Calculated properties

According to LDA, InGa3AlP2As3 [Cm] (remark: doubtful: it includes the strain energy of another functional's geometry) has an energy of mixing from In4AlP2As3 and Ga4AlP2As3 in the Cm structure of 4.360 meV/atom.
According to LDA, In2Ga2AlP2As3 [Cm] (remark: doubtful: it includes the strain energy of another functional's geometry) has an energy of mixing from In4AlP2As3 and Ga4AlP2As3 in the Cm structure of 9.153 meV/atom.